r2SCAN meta-GGA gives ZrTi5O3 (P31m) a volume of 12.8 Å³ per atom.
DFT (PBEsol) gives tetragonal ZnCd<sub>3</sub>Mg<sub>2</sub>Se<sub>6</sub> (P-4m2, No. 115) (remark: without LO-TO splitting) a top optical phonon of 320 cm⁻¹.
BEEF-vdW gives trigonal InNaTe<sub>2</sub> (P-3m1, No. 164) an elastic Debye temperature of 161.2 K.
vdW-DF-C09 gives tetragonal ScBa<sub>2</sub>O<sub>3</sub>F (P4/nmm, No. 129) (under uniaxial strain of -2.4% in the [001] direction) a volume of 16.3 Å³ per atom.